DFT results

With HSE06, we obtain for Li-site Cd in lithium manganese(III) oxide (LiMnO2) (space group Fddd) (substituted fraction x = 1/8) a computed widest gap in the density of states around E_F of 1.829 eV, a computed highest occupied to lowest unoccupied eigenvalue gap of 1.829 eV, a total magnetic moment per cell of 1 μB and a largest single-site spin moment (m_max) of 4.353 μB.
With SevenNet-l3i5 (machine-learned potential), we obtain for CuHfP2 (space group P4/nmm) a ΔH_f of -0.73 eV/atom.
Calculations on Mg3P2S9Te10Zn18 (space group Cm) (pair in the far arrangement) with r²SCAN+D3(BJ)+SOC (remark: doubtful: it includes the strain energy of another functional's geometry) yield an E_int of the pair (< 0 for attraction) of 0.042 eV.
With r2SCAN, we obtain for Ni3PtSi4 (space group P2_1/m) a density of states N(E) averaged over approximately E_F ± 0.4 eV of 0.276 states/eV per atom.